DFT results

Task: estimate the PBE0-D3(BJ)/SMD//B3LYP-D4 result for the reaction Si(OH)3-OZr(OH)3 + HF2⁻ (aqueous Si–O cleavage, Zr silicate cluster model) (associative attack at 1 molar etchant, with 3 more water molecules included explicitly) (remark: this method missed its lab check; the metal has fewer neighbors than in many solids, so may react far more easily than its film; the metal may hold too few waters; forms with a further bridge, which can be much lower, were left out).
Answer: maximum Gibbs energy rise from the reactants or any minimum to a later transition state at 25 °C 53.0 kJ mol⁻¹ and decadic logarithm of the Eyring–Polanyi rate per bond in s⁻¹ at 25 °C with etchant at 1 mol dm⁻³ 3.5

Task: estimate the r²SCAN result for a Zn atom (bonded to 4 O; 3.95 Å from the defect) at an O vacancy holding two H (charge 0; as two H on metals; the missing O was bonded to 1 In, 1 Ga and 1 Zn; nearest metals Ga at 1.9 Å, Zn at 2.3 Å, In at 2.5 Å, Ga at 2.8 Å and Ga at 3.1 Å) in non-crystalline InGaZnO4 (remark: such values missed their lab check; a learned potential made the glass; includes a lasting rearrangement of the glass).
Answer: ⁶⁷Zn C_Q 27.1 MHz and quadrupolar asymmetry parameter η_Q 0.41

Task: estimate the PBEsol ΔSCF on r2SCAN+rVV10 geometries result for a C atom (in C4F4; bonded to 2 C, and to 3 Mo of the surface) of reacted hexafluorobutadiene (split into C4F4 (on Mo) and 2 × F (on Mo)) on bare Mo(110) (coverage 0.89 per nm²) (remark: its lab check passed, but had no case like this; other products may be lower).
Answer: C 1s binding energy (referenced to the Fermi level, calibrated to one measured line) 283.86 eV

Q: What does RPBE//rev-vdW-DF2 give for c-C(CHCH2)CH(O)CHCHCHCH/Ru(10-15) (remark: the same calculation in rev-vdW-DF2 missed its lab check)?
A: The formation energy relative to CH4(g), H2O(g) and H2(g) is 9.06 eV.

Task: estimate the scalar-relativistic LDA result for the C + Zr system (two neutral atoms in free space) (lowest-energy spin-unrestricted solution found) (remark: unlike r2SCAN's).
Answer: N_α − N_β at R = 0.35 Å 2, N_α − N_β at R = 0.5 Å 2, N_α − N_β at R = 0.6 Å 2 and N_α − N_β at R = 1 Å 0.00

Task: estimate the ωB97M-V//ωB97X-D3(BJ) result for the gas-phase dissociation AlH2(OMe)⁺ → AlH2 + OCH3⁺ (rearranged) (remark: not checked against measurements).
Answer: dissociation energy D_0 2.34 eV

Q: What does r2SCAN+rVV10 give for H2O on the clean SrO-terminated tetragonal SrTiO3(001) surface (molecular adsorbate, areal density 0.83 nm⁻²) (remark: the real surface's reconstruction is left out; at best metastable, as a reacted form is lower in r2SCAN+rVV10)?
A: The minimum O-Sr distance between adsorbate O and surface Sr is 2.71 Å, the minimum H-Sr distance between adsorbate H and surface Sr is 2.54 Å, the shortest H-bond donated by the adsorbate (O–H···O, H···acceptor distance) is 1.59 Å and the largest change in O–H bond distance upon adsorption is 0.062 Å.

Task: estimate the r2SCAN-D4//ωB97X-D3(BJ) result for the gas-phase ion-pair formation e⁻ + SiMe2(NiPr2) → SiMe(NiPr2)⁺ + CH3⁻ + e⁻ (remark: not checked against measurements).
Answer: minimum energy thermochemically required for the reaction at 0 K 9.18 eV

Q: What does ωB97M-V//r2SCAN+rVV10 give for the reaction O-H* + Hf(NMe2)4 → O-Hf(NMe2)3* + HNMe2 (Hf(NMe2)4 = tetrakis(dimethylamido)hafnium) at a full inhibitor layer of (diethylamino)trimethylsilane (bound by SiMe3(NEt2) + H* → SiC3H9* + C4H11N; 2.5 per nm²), less one molecule per cell, on a-HfO2 with an OH site density of 6.7 sites/nm² (supercell area of 1.19 nm²) (remark: not checked against measurements; from a constrained structure, not a true saddle; one patch of a glass that a learned potential made; the top may be a constrained point on the way into the layer)?
A: The E_TS relative to the separated reactants is -1.00 eV and the ΔE_TS, inhibited minus uninhibited surface, each at its best site is 1.13 eV.

Task: estimate the GGA-PBEsol result for rutile TiO2 with 2 Ti replaced by Al and 1 oxygen vacancy in a supercell of 16 formula units (epitaxial (100) film at a biaxial strain of +1%, most stable of the arrangements tested, P1 structure) (remark: not checked against measurements; the rutile cell can't hold a distortion that may lower it).
Answer: energy cost of straining the stress-free cell 5.6 meV per formula unit and mean biaxial stress (negative if compressive) 2.9 GPa

Q: What does r2SCAN ΔSCF on r2SCAN+rVV10 geometries give for a C atom (bonded to O and 2 C, and to Si of the surface) of intact adsorbed acetone on bare Si(100), with buckled dimers (p(2×2)) (coverage 0.85 per nm²) (remark: not checked against measurements)?
A: The core-level C 1s binding-energy shift (relative to C bonded to O and 2 C in gaseous acetone) is -3.24 eV, the initial-state part of the C 1s shift (relative to C bonded to O and 2 C in gaseous acetone) is -0.05 eV and the final-state (screening) part of the C 1s shift (relative to C bonded to O and 2 C in gaseous acetone) is -3.19 eV.

Task: estimate the PBEsol ΔSCF on r2SCAN+rVV10 geometries result for a surface Al atom (bonded to 3 N, and to O of the adsorbate; 0.1 Å above the adsorbate-free surface's top heavy atom) beside the adsorbed product of the step MoO2Cl2 → MoO2Cl* + Cl* on pristine AlN(10-10) (surface coverage 1.08 nm⁻²) (remark: its lab check passed, but had no case like this; its calibration, in a metal, may not carry over; the product may have lower forms).
Answer: aluminum 2p3/2 ionisation energy referred to the adsorbate-free surface's vacuum level after calibration against a single measured line 78.25 eV

Q: What does ωB97M-V//ωB97X-D3(BJ) give for electron-impact cracking of ScCl2Br gas to ScCl2⁺ + Br + 2e⁻ (remark: not checked against measurements)?
A: The minimum energy thermochemically required for the reaction at 0 K is 11.51 eV.

Task: estimate the r²SCAN result for the N self-interstitial in beta-Si3N4 (charge 0, C1 but nearly Cs symmetry, atom: the defect's N, with 1 N and 2 Si as neighbours).
Answer: largest wavenumber from the one-atom partial Hessian (rest of the lattice frozen) 1203 cm-1, single-atom vibrational frequency along the axis of intermediate stiffness with all other atoms frozen 699 cm-1 and Einstein-oscillator wavenumber ν̃_E for one atom vibrating along its axis of smallest force constant in an otherwise rigid lattice 335 cm-1

Task: estimate the harmonic transition-state theory on rev-vdW-DF2 result for the reaction N(CH3)2* → CH3NCH2* + H* on Co/Si-terminated CoSi(100) (remark: this method missed its lab check on barriers).
Answer: log10 of the rate constant of the forward reaction in s⁻¹ at 200 °C 5.8, log10 of the rate constant of the forward reaction in s⁻¹ at 300 °C 7.0, log10 of the rate constant of the forward reaction in s⁻¹ at 400 °C 7.9 and log10 of the reverse rate coefficient in s⁻¹ per surface site at 300 °C, for unit coverages of the reacting species 8.4

Task: estimate the HSE06-D3(BJ)//r2SCAN+rVV10 result for the reaction [C2H3O2]* + WF6 → F* + [C2H3O2]WF5 at a full inhibitor layer of acetic acid (bound by AcOH + OH* → C2H3O2* + H2O; 3.4 per nm²), less one molecule per cell, on a-SiO2 with an OH site density of 4.1 sites/nm² (supercell area of 1.45 nm²) (remark: not checked against measurements; an unconfirmed saddle; one patch of a glass that a learned potential made; the slab has a lower form).
Answer: E_TS relative to the separated reactants 0.47 eV and surface reaction barrier starting from the adsorbed state 0.89 eV

Task: estimate the PW6B95-D3(BJ)//ωB97X-D3(BJ) result for the gas-phase abstraction TaBr5 + SiCl3 → TaBr4 + SiBrCl3 (remark: the same calculation in ωB97M-V missed its lab check on transition metals' reaction enthalpies; strong spin-orbit coupling is left out).
Answer: Δ_rH(298 K) -101.7 kJ mol⁻¹

Q: What does LAK on r2SCAN geometries give for an H atom (neighbours Zn at 1.82 Å (which has 4 O), Zn at 1.82 Å (4 O); nearest O at 2.35 and 2.65 Å) at interstitial H (charge 0; as H on metal; nearest metals Zn at 1.8 Å, Zn at 1.8 Å, Zn at 2.9 Å, Zn at 3.1 Å and In at 3.6 Å) in a-InZnO (In:Zn = 1:1) (remark: a learned potential made the glass; this form is never the stable one in HSE06)?
A: The site-projected s spin magnetisation (PAW sphere) is 0.185 electrons.

Task: estimate the r2SCAN+rVV10 result for Be in place of Al at the 180° domain wall on (10-10) in wurtzite AlN (the zigzag inversion boundary IDB*, charge -1, one defect per 185 Å² of wall).
Answer: shortest Be bond length at the most stable site at the domain wall 1.81 Å, Q_B(Be), lowest-energy site at the wall 1.73 e, smallest Be bond length, lower-energy domain 1.82 Å and Bader charge of Be in its preferred domain 1.73 e

Task: estimate the GGA-PBEsol result for layered hexagonal phase of GaN with a boron cation fraction of 16.7%, constrained to stay flat (in-plane cell vectors of the wurtzite phase's (0001) plane scaled by +2% biaxial strain, one special quasi-random Ga40B8N48 cell) (remark: not checked against measurements).
Answer: a-axis lattice parameter 3.135 Å and lattice constant c 5.124 Å

Q: What does DD-PBE0 on HSE06 geometries give for a C-on-B substitution in c-BN (charge 0, spin 1/2, about C3v symmetry, nucleus: B with 4 N at 1.49 to 1.58 Å, 2.82 Å from the atom with the most spin, mean of 3 alike) (remark: this charge is never the stable one)?
A: The isotropic ¹¹B hyperfine coupling constant is -6.37 MHz, the axial part b of the boron-11 hyperfine tensor (where A∥ = a + 2b) is 1.19 MHz, the boron-11 quadrupole coupling constant (QCC) is -0.83 MHz and the spin density integrated over the atom's Voronoi cell is 0.003 electrons.

Task: estimate the detailed balance with unit sticking on r2SCAN+rVV10//rev-vdW-DF2 result for CH3CHNCH3_ads on copper (111) (remark: the same calculation in rev-vdW-DF2 missed its lab check on binding energies).
Answer: base-10 logarithm of the desorption rate constant in s⁻¹ at 200 °C 6.9, base-10 logarithm of the desorption rate constant in s⁻¹ at 300 °C 8.5 and base-10 logarithm of the desorption rate constant in s⁻¹ at 400 °C 9.6

Q: What does r2SCAN+rVV10 give for an N atom (bonded to 2 H and N) of gaseous tert-butylhydrazine (tBuNHNH2) (in the isolated-molecule limit)?
A: The shortest N–H bond length is 1.01 Å, the longest N–H bond length is 1.02 Å and the length of the N–N bond is 1.43 Å.

Q: What does PBE0-D3(BJ)/SMD//B3LYP-D4 with 12 explicit outer waters give for the aqueous half-reaction [RuF(OH)4(H2O)]⁻ + e⁻ ⇌ [RuF(OH)4(H2O)]²⁻ (remark: the method's mean absolute error on like measurements is 0.19 V; a structure keeps a stray imaginary mode)?
A: The standard reduction potential E° versus the standard hydrogen electrode is -0.10 V.